La$_3$MoW$_2$N$_6$ (space group C2/m, monoclinic) by PET-OMAD-S (machine-learned potential) (remark: doubtful: the cell and its end members may not have kept one structure) => energy of mixing from LaMoN2 and LaWN2 in the P4/mmm structure -2.379 meV/atom
La$_3$Mo$_2$WN$_6$ (space group C2/m, monoclinic) by rev-vdW-DF2 (remark: doubtful: it includes the strain energy of another functional's geometry) => energy of mixing from LaMoN2 and LaWN2 in the P4/mmm structure -4.883 meV/atom